Computed values

| formula | case | theory | remark | kinetic energy of the slab (at 0.8 fs) [eV] | kinetic energy of the slab (at 5 fs) [eV] | kinetic energy of the slab (at 9.2 fs) [eV] | kinetic energy of the slab (at 13.4 fs) [eV] | kinetic energy of the slab (at 17.6 fs) [eV] | kinetic energy of the slab (at 21.8 fs) [eV] |
|---|---|---|---|---|---|---|---|---|---|
| bare TiN(100) surface | one impact of a neutral 50 eV Ar atom, incident at 75° from the normal, on a line that passes 1.24 Å from N at the top and 1.97 Å from Ti 0.2 Å below the top, slab at 0 K, depths below the host's highest atom, negative above it | r²SCAN molecular dynamics | one trajectory, not a mean | 0.00 | 0.00 | 0.00 | 0.00 | 0.00 | 0.00 |